Simulation summary

HfCoNiSi₂ in I4̄m2, #119, (100) face, film 5.5 angstroms in thickness by PBE => work function 4.34 eV
MoB₄ (molybdenum tetraboride) in Immm, #71, (110) face, film 7.6 angstroms in thickness by PBE => density of states within about 0.2 eV of the Fermi level 0.261 states/eV per atom
In3As2Sb in Imm2, (100) surface, 4.5 Å film by PBE => theoretical band gap 1.30 eV
CdTe (cadmium(II) telluride), (110) face, film 13.6 angstroms in thickness by PBE => electron affinity 4.13 eV; vs measured: CdTe (cubic, F-43m): electron affinity = 4.28 eV
LiFeP in P4/nmm, #129, Fe_{Li}⁰ defect, supercell of 24 atoms by r2SCAN => density of states within about 0.4 eV of the Fermi level 0.475 states/eV per atom, spin polarisation near the Fermi level -42.80 %, net spin moment of the cell 5.672 μB, largest spin moment on one atom 3.058 μB
CaF2 in Fm-3m, (311) surface, 9.7 Å film by PBE => electron affinity 1.50 eV
ScInN₂ in R3̄m, #166 by r²SCAN+D3(BJ) => formation energy -1.11 eV per atom
Sn₂PbS₃ in P3̄m1, #164, (101̄0) face, film 7.2 angstroms in thickness by PBE => ionization energy 4.92 eV
α′-CoFe, (110) face, film 10.0 angstroms in thickness by WC => theoretical band gap 0.00 eV; vs measured: bulk CoFe (phase not stated): band gap = 0 eV (metallic, no gap)
SrBaPbF₆ in P3m1, #156 by GLLB-SC => electron effective mass 1.21 electron masses
Ti₂SnN₃Br in P4/mmm, #123 by PBEsol => theoretical band gap 0.00 eV
SiGeN2O in P21 by PBE => shortest distance between two atoms 1.651 Å
TaMo4 in I4/m by LDA => density of states within about 0.2 eV of the Fermi level 0.482 states/eV per atom
LiZnSb (lithium zinc antimonide) in Pmmn, #59, Ge_{Sb} defect, biaxial ε∥ = +0.5% on (100), 12.5% Ge by PBE => density of states within about 0.4 eV of the Fermi level 0.159 states/eV per atom
Mg₃SiGe₂N₃P₃ in P31m, #157 by PBEsol => mean electronic relative permittivity 7.830, long-wavelength refractive index (mean over directions) 2.798
β1-Cu3Al in Fm-3m, neutral Al vacancy, 32-atom cell, Al-rich by SevenNet-l3i5 (machine-learned potential) => formation energy 2.00 eV
Mo₄S₅Se₃ in P3m1, #156, Bi_{Mo} defect (site 1 of 4), 1/12 substitution by PET-OMat-S+D3(BJ) (machine-learned potential) => substitution energy 5.22 eV
CuAlH₄ in Cmmm, #65 by PBE+D3(BJ) => density of states within about 0.2 eV of the Fermi level 0.019 states/eV per atom
NiSi (nickel monosilicide) in Pmmn, #59, (110) face, film 4.4 angstroms in thickness by r2SCAN (remark: doubtful: it includes the strain energy of another functional's geometry) => surface energy 1.07 J/m²
delta-hafnium mononitride, (001) face, film 6.8 angstroms in thickness by PBE => surface energy 1.47 J/m²
FeAl (iron monoaluminide) in Pm3̄m, #221, (110) face, film 4.1 angstroms in thickness by EAM (force field) => surface energy 1.22 J/m²
HgGeSb₂ in R3m, #160, (112̄0) face, film 6.7 angstroms in thickness by LDA => work function 4.90 eV
rutile molybdenum(IV) oxide, (100) face, film 9.3 angstroms in thickness by PBE (remark: doubtful: the run may have ended in a false, metastable or unconverged electronic or spin state) => surface energy 1.31 J/m²
SnGe in P2₁/m, #11, Snᵢ⁰ defect, supercell of 24 atoms by PBE => largest shift of a host atom 1.831 Å